{"formula": "tetragonal Ni8Cd2Zn5Al2", "sg": "I4/mmm, no. 139", "xc": "DFT-r2SCAN", "average surface energy γ_avg of the Wulff particle [J m-2]": 1.21, "proportion of the equilibrium particle surface occupied by the dominant facet type [%]": 45, "Wulff shape flatness": 1.96, "elongation of the equilibrium crystal shape": 1, "ECS sphericity": 0.83, "formation energy at a particle size of 5 nm [eV atom⁻¹]": -0.166}
{"formula": "tetragonal RbMgBi", "sg": "P4/nmm, no. 129", "xc": "r2SCAN+rVV10", "average surface energy γ_avg of the Wulff particle [J m-2]": 0.33, "proportion of the equilibrium particle surface occupied by the dominant facet type [%]": 50, "Wulff shape flatness": 2.53, "elongation of the equilibrium crystal shape": 1, "ECS sphericity": 0.81, "formation energy at a particle size of 5 nm [eV atom⁻¹]": -0.510}
{"formula": "orthorhombic TaMoTe4", "sg": "Pmn2_1, no. 31", "xc": "r2SCAN+D4", "average surface energy γ_avg of the Wulff particle [J m-2]": 0.38, "proportion of the equilibrium particle surface occupied by the dominant facet type [%]": 57, "Wulff shape flatness": 2.88, "elongation of the equilibrium crystal shape": 1.03, "ECS sphericity": 0.76, "formation energy at a particle size of 5 nm [eV atom⁻¹]": -0.267}
{"formula": "tetragonal NaRhBi", "sg": "I4/mmm, no. 139", "case": "face: (0 0 1)", "xc": "r2SCAN+rVV10", "average surface energy γ_avg of the Wulff particle [J m-2]": 0.56, "proportion of the equilibrium particle surface occupied by the dominant facet type [%]": 52, "Wulff shape flatness": 2.59, "elongation of the equilibrium crystal shape": 1, "ECS sphericity": 0.79, "formation energy at a particle size of 5 nm [eV atom⁻¹]": -0.106}
{"formula": "hexagonal BaAgC8", "sg": "P6mm, no. 183", "xc": "r2SCAN+rVV10", "average surface energy γ_avg of the Wulff particle [J m-2]": 0.70, "proportion of the equilibrium particle surface occupied by the dominant facet type [%]": 71, "Wulff shape flatness": 6.8, "elongation of the equilibrium crystal shape": 1, "ECS sphericity": 0.55, "formation energy at a particle size of 5 nm [eV atom⁻¹]": 0.088}
{"formula": "Zr27O11", "sg": "P321", "xc": "DFT-r2SCAN", "average surface energy γ_avg of the Wulff particle [J m-2]": 1.41, "proportion of the equilibrium particle surface occupied by the dominant facet type [%]": 42, "Wulff shape flatness": 1.87, "elongation of the equilibrium crystal shape": 1, "ECS sphericity": 0.87, "formation energy at a particle size of 5 nm [eV atom⁻¹]": -1.465}
{"formula": "tetragonal KNb2Ni8Bi2", "sg": "I4/mmm, no. 139", "xc": "DFT-r2SCAN", "average surface energy γ_avg of the Wulff particle [J m-2]": 0.52, "proportion of the equilibrium particle surface occupied by the dominant facet type [%]": 71, "Wulff shape flatness": 4.55, "elongation of the equilibrium crystal shape": 1, "ECS sphericity": 0.64, "formation energy at a particle size of 5 nm [eV atom⁻¹]": -0.105}
{"formula": "monoclinic Rb2LaSb4O12F", "sg": "C2/m, no. 12", "xc": "r2SCAN+rVV10", "remark": "with most of the surface rearranged", "average surface energy γ_avg of the Wulff particle [J m-2]": 0.47, "proportion of the equilibrium particle surface occupied by the dominant facet type [%]": 63, "Wulff shape flatness": 3.55, "elongation of the equilibrium crystal shape": 1.08, "ECS sphericity": 0.70, "formation energy at a particle size of 5 nm [eV atom⁻¹]": -1.985}
{"formula": "tetragonal ordered Cs0.5Na0.5CaReO5", "sg": "P4/nmm, no. 129", "xc": "DFT-PBEsol", "average surface energy γ_avg of the Wulff particle [J m-2]": 0.17, "proportion of the equilibrium particle surface occupied by the dominant facet type [%]": 63, "Wulff shape flatness": 4.45, "elongation of the equilibrium crystal shape": 1, "ECS sphericity": 0.66, "formation energy at a particle size of 5 nm [eV atom⁻¹]": -2.176}
{"formula": "WN", "sg": "Pm-3m", "xc": "DFT-r2SCAN", "average surface energy γ_avg of the Wulff particle [J m-2]": 2.38, "proportion of the equilibrium particle surface occupied by the dominant facet type [%]": 44, "Wulff shape flatness": 1, "elongation of the equilibrium crystal shape": 1, "ECS sphericity": 0.94, "formation energy at a particle size of 5 nm [eV atom⁻¹]": -0.264}
{"formula": "RbLaGeSeS3", "sg": "P21", "xc": "r2SCAN+rVV10", "average surface energy γ_avg of the Wulff particle [J m-2]": 0.36, "formation energy at a particle size of 5 nm [eV atom⁻¹]": -1.419}
{"formula": "Sr3SiO5", "sg": "P4/ncc", "xc": "DFT-PBEsol", "average surface energy γ_avg of the Wulff particle [J m-2]": 0.99, "proportion of the equilibrium particle surface occupied by the dominant facet type [%]": 53, "Wulff shape flatness": 1, "elongation of the equilibrium crystal shape": 1.19, "ECS sphericity": 0.93, "formation energy at a particle size of 5 nm [eV atom⁻¹]": -2.923}